formula & symmetry & case & functional & remark & result \\
\hline
Nb14WPt & Cmmm, No. 65 & v_Nb^{0} (site 3 of 6), 32-atom supercell, referenced to the pure elements & N12 & doubtful: it includes the strain energy of another functional's geometry & E_f 3.55 eV \\
Y2Co2Ga & C2/m & Ge substituting for Ga, 1 in 6 & r2SCAN meta-GGA & doubtful & cell spin magnetic moment 10.88 Bohr magnetons \\
VCr3 & P4/mmm & neutral Cr-on-V antisite, 32-atom cell & DFT-LDA & - & density of states within about 0.4 eV of the Fermi energy 0.634 states/eV per atom \\
Hf2Zr2TaNb3Sn4 & C2, No. 5 & - & GGA-PBEsol & - & ΔE_f -0.39 eV per atom \\
La2PuB6C3 & R-3m, No. 166 & - & PET-OMat-S (machine-learned potential) & not the ground state & arithmetic mean of the Voigt and Reuss shear moduli 97.88 GPa; VRH Young's modulus 240.3 GPa; c11 340.9 GPa; c12 69.49 GPa; c13 69.66 GPa; c33 239.7 GPa \\
Nb2Ir2In & P4/mbm, No. 127 & (100) surface, 11.5-Å-thick slab & HSE06 hybrid DFT & doubtful: it includes the strain energy of another functional's geometry & specific surface energy 2.47 J/m^2 \\
LiRuBi2O6 & R3, No. 146 & v_Bi^{0} (site 1 of 2), 30-atom supercell, referenced to the pure elements & SCAN+rVV10 & not the ground state; doubtful: it includes the strain energy of another functional's geometry & E_f 4.69 eV \\
BeHgS2 & Pmn21, No. 31 & (100) surface, 7.4-Å-thick slab & vdW-DF3-opt1 & doubtful: it includes the strain energy of another functional's geometry & specific surface energy 0.42 J/m^2 \\
MnSn2O2Cl2 & C2/m & sheet, 1 layer & DFT-LDA & not the ground state; doubtful: it includes the strain energy of another functional's geometry & ΔE_f -1.32 eV per atom \\
AgInSn2 & P4/mmm, No. 123 & (110) surface, 11.7-Å-thick slab & HSE06 hybrid DFT & - & workfunction 4.12 eV \\
Ca2AuNi3Ge4 & P-4m2, No. 115 & Au_Ni^{0} (5-fold site), 30-atom supercell, referenced to the pure elements & N12 & doubtful: it includes the strain energy of another functional's geometry & E_f 0.65 eV \\
ScAl5N6 & P3m1, No. 156 & In_Al (site 1 of 5), 1 in every 20 substituted & SevenNet-l3i5 (machine-learned potential) & - & substitution energy E_sub 3.39 eV \\
MgHg4Se5 & I-4m2, No. 119 & (100) surface, 6.5-Å-thick slab & AM05 & doubtful: it includes the strain energy of another functional's geometry & specific surface energy 0.30 J/m^2 \\
ScInS2 & P63/mmc, No. 194 & (11-20) surface, 9.2-Å-thick slab & GGA-PBEsol & - & electron affinity (EA) 3.31 eV \\
YMnRuC2 & I-4m2, No. 119 & - & DFT-LDA & - & density of states within about 0.4 eV of the Fermi energy 0.665 states/eV per atom; maximum site-projected spin moment 0.000 Bohr magnetons \\
Mg6PtAg2 & P-3m1 & (10-10) surface, 12.2 Å film & r²SCAN+SOC & doubtful & density of states within about 0.2 eV of the Fermi energy 0.301 states/eV per atom \\
Sr2MgCu3As4 & C222, No. 21 & - & HSE06 hybrid DFT & - & density of states within about 0.4 eV of the Fermi energy 0.098 states/eV per atom \\
Ta4TiWMo10 & Cmmm, No. 65 & - & HSE06 hybrid DFT & - & calculated E_g 0.00 eV \\
In6AlSb7 & P1 & neutral In vacancy (site 2 of 6), 28-atom cell, from the pure elements & GGA-PBEsol & doubtful & E_f 2.29 eV \\
LiFeO3 & Pnna, No. 52 & - & GGA-PBEsol & not the ground state & atomic volume 8.9 Å³ per atom \\
VWCr2 & P4/mmm, No. 123 & Ta_W, 1 in every 8 substituted & PET-MAD-S 1.6 (machine-learned potential) & - & substitution energy E_sub 0.06 eV \\
Ni3CuAl6 & P3m1, No. 156 & Au_Cu, 1 in every 4 substituted & r²SCAN+SOC & - & density of states within about 0.4 eV of the Fermi energy 0.215 states/eV per atom \\
Sn4Se3SC4N4F4 & Pm, No. 6 & - & optPBE-vdW & - & ΔE_mix vs. Pnma SnSCNF and Pnma SnSeCNF 0.132 meV/atom \\
Ta7BiGa4C4 & P-6m2, No. 187 & middle one of the dopant pairs & HSE06 hybrid DFT & doubtful: it includes the strain energy of another functional's geometry & defect–defect interaction energy (negative if attractive) -0.694 eV \\
Au4ZnHgGe2S8 & Pm & - & HSE06 hybrid DFT & - & calculated E_g 1.69 eV \\
Cs2SnCl4Br2 & I4/mmm, No. 139 & - & DD-r²SCANH & - & calculated gap between the highest occupied and lowest unoccupied levels 4.973 eV \\
Ra2TeF2 & I4/mmm, No. 139 & Sb_Te, 1 in every 5 substituted & HSE06 hybrid DFT & doubtful: the cell's symmetry or starting geometry may have kept it from a lower structure & calculated gap between the highest occupied and lowest unoccupied levels 0.000 eV \\
Ta2NbW3Mo6 & Immm, No. 71 & - & r2SCAN meta-GGA & - & atomic volume 16.2 Å³ per atom \\
Zr5AlSn2 & C2/c, No. 15 & v_Al^{0}, supercell of 32 atoms & r2SCAN meta-GGA & - & density of states within about 0.4 eV of the Fermi energy 0.987 states/eV per atom \\
PtAuGa2 & P-3m1, No. 164 & - & WC & - & density of states within about 0.4 eV of the Fermi energy 0.384 states/eV per atom \\
Ba2PtAuAl4 & Amm2, No. 38 & (010) surface, 6.4-Å-thick slab & r2SCAN meta-GGA & - & workfunction 2.47 eV \\
inverse Heusler Mn2CoSb & - & (110) surface, 6.3-Å-thick slab & r2SCAN meta-GGA & - & magnetization M 2.20 μ_B/atom \\